Q: What does HSE06 on r2SCAN geometries give for Se-substituted Ge (Fd-3m, dopant site fraction 3.12%, dopant density 1.4×10²¹ cm⁻³) (non-SOC calculation, ordered array of neutral impurities, host at its undoped r2SCAN lattice constants, conduction band edge defined at L) (remark: not checked against measurements; its carriers are neither clearly free nor bound)?
A: The CBM-referenced Gamma-valley energy of the dopant-free host is -0.047 eV and the conduction valley offset ΔEΔ from the band edge at k/kX = 0.81 in the undoped crystal is 0.323 eV.